Computed values

MgO4Zn3 (#38), ε_[010] = -1%, uniaxial by PBE => longest distance from Zn to its first shell of neighbours 2.047 Å, mean transverse strain 0.288 %